Formula; Symmetry; Functional; Remark; Calculated energy band gap [eV]
C3Si11; R3m; hybrid DFT (HSE06); -; 0.00
NaLaIn2Cl6; R3; DFT-PBEsol; doubtful: two programs disagree under PBEsol; 3.35
ordered Hf1.5Zr0.5CN; Pmm2; optB88-vdW; -; 0.00
Si3Ge4; R-3m; hybrid DFT (HSE06); -; 1.09